crystal & method & remark & adsorption energy from the free atom, once it has entered or rearranged the surface [eV] \\
\hline
single W adatom on one layer of pseudomorphic Zn on Cu(100) & r2SCAN+rVV10 & this method missed its lab check on metal adatoms; functionals disagree on its spin; the added element's arrangement is assumed; one such structure, met by chance & -5.646 \\
isolated Mo adatom on Ru(0001) whose top layer contains Pb at a fraction of 1/4 & PBEsol & the same calculation in r2SCAN+rVV10 missed its lab check on metal adatoms; the added element's arrangement is assumed; one such structure, met by chance & -7.863 \\
a single Ir adatom at a B step (with a triangular microfacet), with Zn in every second site of its edge, of Ir(111) & r2SCAN+rVV10 & this method missed its lab check on metal adatoms; the program warned about an electronic state; the added element's arrangement is assumed; one such structure, met by chance & -7.473 \\